Simulation summary

At the PET-OMat-S (machine-learned potential) level, PbSnTe₃ (R3m, rhombohedral) (remark: doubtful: it includes the strain energy of another functional's geometry) shows a formation energy from the elements of -0.2 eV per atom.

At the PBE+D3(BJ) level, CdLi (P6̄m2, hexagonal) (remark: doubtful: it includes the strain energy of another functional's geometry) shows a formation energy from the elements of -0.2 eV per atom.

According to DFT-PBE, Cl₂SeSi (C2/m, monoclinic) (remark: doubtful: it includes the strain energy of another functional's geometry) has a formation energy from the elements of -0.2 eV per atom.

At the DFT-PBEsol level, AsGaInSb (R3m, rhombohedral) shows a formation energy from the elements of -0.2 eV per atom.